Q: What does rigid-ion Morse (force field) give for O4 Si1 Ti1 in C2, no. 5 (ε_biax = +1% in the (100) plane)?
A: The volume is 18.5 Å³/atom.

Q: What does PBE+D3(BJ) give for Au2AgGe in P-6m2?
A: The volume is 19.7 Å³/atom.

Q: What does PET-OMAD-S (machine-learned potential) give for As1 In2 P1 in R3m, no. 160 (ε_biax = -2.4% in the (0001) plane)?
A: The volume is 25.9 Å³/atom.

Q: What does MACE-MPA-0 (machine-learned potential) give for Co2 Cu1 Ta1 in P3m1, no. 156?
A: The volume is 13.2 Å³/atom.

Q: What does PET-OMAD-S (machine-learned potential) give for Ge1 Pt2 Si1 Ti2 in P-4m2, no. 115 (uniaxial strain ε = -2.4% along [100])?
A: The volume is 16.8 Å³/atom.

Q: What does PET-OMat-S (machine-learned potential) give for In3Ga3P4Sb2 in P3m1?
A: The volume is 26.6 Å³/atom.

Q: What does PET-MAD-S 1.6 (machine-learned potential) give for La1 O6 Rb1 Zr2 in Amm2, no. 38 (ε_biax = +0.8% in the (001) plane)?
A: The volume is 14.5 Å³/atom.

Task: estimate the MACE-MPA-0 (machine-learned potential) result for Hf1 O8 Si1 Zr2 in Pm, no. 6.
Answer: volume 11.8 Å³/atom